Q: What does r²SCAN on r²SCAN+rVV10 geometries give for a C atom (in C5H9O2; bonded to 4 C) of reacted tBuCOOH (split into C5H9O2 (on Hf) and H (on O)) on OH-terminated m-HfO₂(-111) (terminal OH: 2.3 nm⁻², bridging OH: 2.3 nm⁻²) (at a coverage of 0.76/nm²) (remark: other products may be lower)?
A: The Bader charge of C (ground state) is 0.10 e, the Bader charge of C (with the core hole, counting its charge) is -0.99 e and the adsorbate's gain of Bader electrons with the core hole (which overstates the charge transfer) is 0.12.

Task: estimate the r²SCAN-D4/SMD//B3LYP-D4 result for Si-Ge scission by HO₂⁻(aq) (no O-O scission in the anion, SiGe modeled as the cluster SiH₂(GeH₃)-GeH₃) (with 3 extra explicit water molecules and 1 M etchant, via an associative route) (remark: this method missed its lab check; ωB97M-V's barriers for Ge and SiGe are far above those from measured etch rates).
Answer: Gibbs energy barrier at 25 °C (largest rise from the reactants or any minimum reached first) 44.1 kJ/mol and log10 of the Eyring rate per bond in s⁻¹ (25 °C, 1 mol/L of etchant) 5.1

Q: What does r2SCAN meta-GGA give for a Ga atom (with a share of the trapped electrons; neighbours O at 1.84, 1.87 and 1.93 Å; nearest metal In at 2.81 Å; 1.62 Å from the defect) at an O vacancy (charge 0; the missing O was bonded to 2 In and 1 Ga; nearest metals Ga at 1.6 Å, In at 1.9 Å, In at 2.6 Å, Zn at 2.7 Å and Zn at 2.9 Å) in amorphous In-Ga-Zn oxide (In:Ga:Zn = 2:1:1) (remark: a learned potential made the glass)?
A: The gain of s electrons in the atom's sphere (relative to the same atom without the defect) is 0.07.

Q: What does r2SCAN meta-GGA give for an O atom (bonded to 1 In, 2 Ga and 1 Zn; 2.44 Å from the defect) at interstitial H (charge -1; as H on metal; nearest metals Ga at 1.7 Å, Zn at 1.9 Å, Ga at 2.4 Å, Ga at 2.6 Å and Ga at 3.2 Å) in InGaZnO₄ quenched into the amorphous state at 3 K ps⁻¹ (remark: such values missed their lab check; a learned potential made the glass; usually not the lowest form at this charge)?
A: The quadrupole coupling C_Q of ¹⁷O is 0.74 MHz and the field-gradient asymmetry η is 0.50.

Task: estimate the r²SCAN+rVV10//rev-vdW-DF2 result for the reaction MoO2Cl2* → MoOCl2* + O* on Mo(321) precovered with 10.8 O per nm² (1.11 nm² cell) (remark: the same calculation in rev-vdW-DF2 missed its lab check on clean surfaces' barriers; the barrier may be far too high, as the path may not begin at the reactant's lowest pose; the saddle has no imaginary mode on a rigid slab; the layer rearranges into a higher form than its reference, and a lower one may exist; an earlier saddle may be higher).
Answer: energy of the transition state relative to the gas-phase reactant -2.28 eV and energy of the transition state less that on the clean surface, both relative to the gas 4.29 eV

Task: estimate the r2SCAN meta-GGA result for an O atom (neighbours Ga at 1.80 Å (which has 3 O), Zn at 1.91 Å (4 O), Zn at 1.96 Å (4 O); 2.73 Å from the defect) at an O vacancy holding one H (charge -1; as H on metal; the missing O was bonded to 2 In, 1 Ga and 1 Zn; nearest metals Ga at 2.0 Å, In at 2.2 Å, In at 2.2 Å, Zn at 2.3 Å and In at 3.4 Å) in amorphous oxide with a metal composition of In:Ga:Zn = 5:1:3 (remark: not checked against measurements; a learned potential made the glass; it may ionize in a larger cell; metals trap two of the electrons, and in HSE06 such forms are almost never as stable as charge +1; without the cell's charged background, about 0.2 eV higher per unit of positive charge; with the core hole its sign may differ).
Answer: initial-state O 1s binding-energy shift (relative to its element's mean in the defect-free film) -0.39 eV and initial-state O 1s binding-energy shift (relative to the same atom without the defect) -0.83 eV

Q: What does HSE06 hybrid DFT give for a defect pair of a N-for-O substitution and a N-for-O substitution (N_O–N_O) in beta-gallium oxide (most favourable atomic arrangement for each defect charge) (remark: not checked against measurements)?
A: The change in formation energy at a hydrostatic volume change of -1.5% (charge +2, Fermi level at the valence band top) is 101 meV, the change in formation energy at a hydrostatic volume change of +1.5% (charge +2, Fermi level at the valence band top) is -105 meV, the change in formation energy at -2% biaxial strain in the (001) plane (charge +2, Fermi level at the valence band top) is 96 meV, the change in formation energy at +2% biaxial strain in the (001) plane (charge +2, Fermi level at the valence band top) is 93 meV, the change in formation energy at -1% strain under uniaxial stress along [100] (charge +2, Fermi level at the valence band top) is -73 meV and the change in formation energy at +1% strain under uniaxial stress along [100] (charge +2, Fermi level at the valence band top) is 78 meV.

Task: estimate the rev-vdW-DF2 result for CCHC on Rh(111) with 4.0 preadsorbed C atoms per nm² (simulation cell of 1.01 nm² in the surface plane) (remark: the layer rearranges into a higher form than its reference, and a lower one may exist).
Answer: net Bader charge on the adsorbate -0.51 e, work function change on adsorption -0.34 eV and highest harmonic wavenumber of the adsorbate 3058 cm-1

Q: What does r²SCAN+rVV10 on r²SCAN geometries give for amorphous ZrO₂ with one added Cu atom (averaged over the lowest-energy site in each cell) (remark: not checked against measurements; a learned potential made the glass)?
A: The transition level above valence band (+2/+1) is 1.75 eV.

Task: estimate the ωB97M-V/SMD//B3LYP-D4 result for the first transition state for cleavage of the Si–O bond in the SiO₂ cluster model Si(OH)₃-OSiH₃ by OH⁻ in aqueous solution (4 further explicit waters, etchant at 1 mol/L, associative path; at this point: Si-O forms and H transfer).
Answer: Si-O Wiberg bond order (bond to the leaving group) 0.65, intrinsic atomic orbital charge on the central Si 1.89 e, intrinsic atomic orbital charge on the leaving O -1.03 e and Si-O Wiberg bond order (forming bond) 0.22

Task: estimate the r2SCAN meta-GGA result for an O atom (bonded to 1 In, 1 Ga and 2 Zn; 3.46 Å from the defect) at an O vacancy holding one H (charge -1; as H on metal; the missing O was bonded to 2 Ga and 2 Zn; nearest metals Ga at 1.3 Å, Zn at 1.8 Å, Zn at 2.0 Å, Zn at 3.1 Å and Ga at 3.6 Å) in amorphous oxide with a metal composition of In:Ga:Zn = 1:3:6 (remark: such values missed their lab check; a learned potential made the glass; metals trap two of the electrons, and in HSE06 such forms are almost never as stable as charge +1; includes a lasting rearrangement of the glass; the sign means little, as η is near 1).
Answer: quadrupole coupling C_Q of ¹⁷O -1.05 MHz and field-gradient asymmetry η 0.95

Task: estimate the r²SCAN+rVV10 result for ZrO₂ in the polar orthorhombic Pca2_1 structure with Nb replacing 12.5% of the cations and 3.12% of the cation sites left empty for charge compensation (zero stress, one Zr₂₇Nb₄O₆₄ SQS supercell, coherent switching path through the t-phase) (remark: the tetragonal structure is distorted).
Answer: mean travel of the anions relative to the cations 0.583 Å and effective charge of an anion over its travel -1.97 e